GGA-PBEsol run on AgZn2InSe4 in Pm finished: average nearest-neighbor distance at the 4-coordinate In site = 2.617 angstrom